DFT results

[DFT (PBEsol)] SiO2 (amorphous, surface OH: 4.1 nm⁻²), band of the O-H stretch of OH bonded to Si (one mode per cell) at the reacting site after the step (O)2Hf(NEtMe)2* + H2O → (O)2Hf(NEtMe)(OH)* + HNEtMe (earlier: Hf(NEtMe)4 binds at O-H and loses NEtMe as HNEtMe, then the grafted group loses NEtMe as HNEtMe to another O-H), A_cell = 1.5 nm² (remark: such values missed their lab check in r2SCAN+rVV10; one small patch, and a learned potential made the glass; the product may have lower forms): harmonic frequency = 3709 cm^-1